First-principles data

- La4Au2Zn5Ag in Fmm2: GGA-PBEsol (remark: doubtful: the cell and its end members may not have kept one structure) enthalpy of mixing ΔH_mix from the Pmm2 end members La₂AuAg₃ and La₂AuZn₃ -9.238 meV/atom